Computed values

Compound & Symmetry & System & Theory & Ionisation energy [eV] & lab value \\
\hline
1T-hafnium(IV) selenide & - & 2D slab, 4-layer slab & HSE06@PBE & 5.86 & - \\
HfSi4C5(100) surface & #82 & 10.6 Å thick film & DFT-PBEsol & 5.09 & - \\
Pb2SeTe(11-20) surface & #166 & 4.4 Å thick film & BLYP & 4.56 & - \\
zinc-blende gallium mononitride(110) surface & #216 & 9.7 Å thick film & PBE+D3(BJ) & 5.71 & GaN (P63mc): ionisation energy = 7.5 eV (p-type; sum of electron affinity and band gap) \\
Zn4MgTe5(11-20) surface & #160 & 8.7 Å thick film & DFT-r2SCAN & 5.57 & - \\
GaInNAs(11-20) surface & #156 & 5.6 Å thick film & DFT-PBE & 4.79 & - \\
rock-salt lithium iodide(110) surface & - & 4.2 Å thick film & LAK & 6.23 & LiI (Fm-3m): ionisation energy = 7.3 eV (photoemission threshold) \\
AlGaP2(100) surface & #31 & 3.8 Å thick film & HSE06@PBE & 6.40 & - \\